Calculations on Al<sub>6</sub>GaNP<sub>6</sub> (space group Cm, #8) with MACE-MPA-0 (machine-learned potential) yield a bulk modulus of 100 GPa.
Calculations on S (space group P2<sub>1</sub>/c, #14) (-2.4% uniaxial strain along [001]) with HSE06+D3 yield a calculated smallest direct gap of 3.590 eV, an energy relative to the unstrained cell of 0.483 meV/atom and a uniaxial stress, positive in tension of -0.153 GPa.
With WC, we obtain for Al<sub>2</sub>Ru (space group I4/mmm, #139) a reflectance at 589 nm of 44.62 %, a refractive index at 589 nm of 4.851, an extinction coefficient at 589 nm of 0.897, a refractive index at 193 nm of 2.206 and an extinction coefficient at 193 nm of 2.936.
Calculations on AlIn<sub>3</sub>Sc<sub>2</sub>N<sub>6</sub> (space group P3m1, #156) (+1.2% biaxial strain in the (0001) plane) with HSE06 yield a calculated band gap of 2.22 eV.